Simulation summary

1. HfZrO4 [Pc], Sr on Hf's site, polar orthorhombic phase, Hf and Zr in alternate (001) planes, charge -1, spin 1/2, about C1 symmetry, nucleus: Hf with 7 O at 2.04 to 2.25 Å, 3.15 Å from the atom with the most spin: r2SCAN on HSE06 geometries (remark: this charge is never the stable one; the isotropic part lacks core polarization) isotropic ¹⁷⁷Hf hyperfine coupling a -6.63 MHz, axial ¹⁷⁷Hf hyperfine coupling b (A∥ = a + 2b) -0.29 MHz
2. monoclinic HfO2 [P21/c], N on O's site next to Ta on Hf's site, charge -1, spin 1/2, on the O site with 4 Hf at a mean 2.20 Å, about C1 symmetry, nucleus: Hf with 7 O at 2.05 to 2.24 Å, 3.44 Å from the atom with the most spin: PBEsol on HSE06 geometries (remark: hardly checked against measurements for such a metal; the isotropic part lacks core polarization) isotropic ¹⁷⁷Hf hyperfine coupling a 23.9 MHz, axial ¹⁷⁷Hf hyperfine coupling b (A∥ = a + 2b) -0.45 MHz
3. zircon-type HfO₄Si, fluorine–nitrogen complex (F_O–N_O), charge +1, spin 1/2, about Cs symmetry, nucleus: Hf with 6 O at 2.03 to 2.23 Å, 1 N at 2.28 Å and 1 F at 2.31 Å, 2.28 Å from the atom with the most spin: r2SCAN on HSE06 geometries (remark: the isotropic part lacks core polarization) isotropic ¹⁷⁷Hf hyperfine coupling a -17.5 MHz, axial ¹⁷⁷Hf hyperfine coupling b (A∥ = a + 2b) -0.78 MHz
4. bixbyite In₂O₃ [Ia3̄], hafnium–magnesium complex (Hf_In–Mg_In), charge +1, spin 1/2, on the In site with 6 O at a mean 2.18 Å and the In site with 6 O at a mean 2.19 Å, about C1 symmetry, nucleus: Hf with 6 O at 2.04 to 2.18 Å, part of the defect, 4.98 Å from the atom with the most spin: DD-PBE0 on HSE06 geometries (remark: the isotropic part lacks core polarization) isotropic ¹⁷⁷Hf hyperfine coupling a 0.00 MHz, axial ¹⁷⁷Hf hyperfine coupling b (A∥ = a + 2b) 0.07 MHz
5. quartz (O₂Si) [P3₂21], hafnium–sulfur complex (Hf_Si–S_O), charge -1, spin 1/2, about C1 symmetry, nucleus: Hf with 3 O at 1.94 to 1.97 Å and 1 S at 2.42 Å, part of the defect and with the most spin: r2SCAN on HSE06 geometries (remark: hardly checked against measurements for such a metal; this charge is never the stable one; the orbital term is left out, and may be large; the isotropic part lacks core polarization) isotropic ¹⁷⁷Hf hyperfine coupling a 281 MHz, axial ¹⁷⁷Hf hyperfine coupling b (A∥ = a + 2b) 14.2 MHz
6. beta-N₄Si₃, boron–hafnium complex (B_Si–Hf_Si), charge 0, spin 1/2, about Cs symmetry, nucleus: Hf with 5 N at 1.97 to 2.62 Å, part of the defect, 2.04 Å from the atom with the most spin: DD-PBE0 on HSE06 geometries (remark: the isotropic part lacks core polarization) isotropic ¹⁷⁷Hf hyperfine coupling a -25.7 MHz, axial ¹⁷⁷Hf hyperfine coupling b (A∥ = a + 2b) 4.79 MHz
7. hexagonal La₂O₃ [P3̄m1], hafnium–strontium complex (Hf_La–Sr_La), charge +1, spin 1/2, about C1 symmetry, nucleus: Hf with 5 O at 2.01 to 2.12 Å, part of the defect, 3.1 Å from the atom with the most spin: DD-PBE0 on HSE06 geometries (remark: a lower, rearranged state exists; the isotropic part lacks core polarization) isotropic ¹⁷⁷Hf hyperfine coupling a -11.8 MHz, axial ¹⁷⁷Hf hyperfine coupling b (A∥ = a + 2b) -0.41 MHz
8. α-Al₂O₃, fluorine–hafnium complex (F_O–Hf_Al), charge -1, spin 1/2, about C1 symmetry, nucleus: Hf with 5 O at 2.05 to 2.37 Å and 1 F at 2.11 Å, part of the defect and with the most spin: DFT-HSE06 (remark: hardly checked against measurements for such a metal; the orbital term is left out, and may be large; the isotropic part lacks core polarization) isotropic ¹⁷⁷Hf hyperfine coupling a 16.2 MHz, axial ¹⁷⁷Hf hyperfine coupling b (A∥ = a + 2b) -17.6 MHz